DFT results

monoclinic HfO2(001) surface [P2_1/c], 7.9 Å film by r2SCAN => theoretical band gap 4.7 eV; vs measured: bulk HfO2 (monoclinic, P21/c): band gap 6.0 eV (approximate)
wurtzite ZnO [P63mc], (11-20) surface, 9.9 Å film by PBEsol => theoretical band gap 1.2 eV; vs measured: bulk ZnO (P63mc): band gap 3.3 eV (298 K)
α-Al2O3 by PBE => theoretical band gap 5.9 eV; vs measured: band gap 9.0 eV (sapphire)
SnSi4C3Ge2(11-20) surface [P3m1], 5.2 Å film by PBE+D3(BJ) => theoretical band gap 0.0 eV
WMoSi4(100) surface [Cmmm], 6.7 Å film by PBEsol => theoretical band gap 0.0 eV
InGaAl2SeS5 [Pm] by HSE06 => theoretical band gap 1.9 eV
GeO2, (101) film, about 7 Å thick, with S for the outermost O by HSE06 => theoretical band gap 2.1 eV
LiCl, (10-10) film, about 14 Å thick, with F for the outermost Cl by PBE => theoretical band gap 5.8 eV